First-principles data

rev-vdW-DF2 gives the reaction Zr(N(CH3)2)* → Zr* + N(CH3)2* on Al-terminated D023-ZrAl3(110) (remark: the barrier may be too low, as DFT didn't follow the whole path; an earlier saddle may be higher) a stretched Zr-C bond length in the TS geometry (bond breaking) of 3.46 angstrom, a magnitude of the TS imaginary frequency with the slab atoms held fixed of 94 cm⁻¹, a net Bader charge of the adsorbate at the transition state of -0.21 e and a zero-point vibrational energy correction to the forward reaction barrier of -0.03 eV. rev-vdW-DF2 gives the reaction Zr(CH3)2(Cp)* → Zr(CH3)(Cp)* + CH3* on Si-terminated ZrSi2(021) (axes c < a < b) a stretched Zr-C bond length in the TS geometry (bond breaking) of 3.04 angstrom, a magnitude of the TS imaginary frequency with the slab atoms held fixed of 89 cm⁻¹, a net Bader charge of the adsorbate at the transition state of -0.09 e and a zero-point vibrational energy correction to the forward reaction barrier of 0.04 eV.